[r2SCAN meta-GGA] a-InGaZnO4 (cooling rate 3 K/ps), O atom (bonded to 1 In, 1 Ga and 1 Zn; 2.87 Å from the defect) at an O vacancy (charge +2; the missing O was bonded to 1 In, 1 Ga and 2 Zn; nearest metals Zn at 2.1 Å, Zn at 2.3 Å, In at 2.5 Å, Zn at 3.0 Å and Ga at 3.1 Å) (remark: such values missed their lab check; a learned potential made the glass; includes a lasting rearrangement of the glass): ¹⁷O QCC (C_Q) = 4.82 MHz, asymmetry parameter η of the electric field gradient tensor = 0.84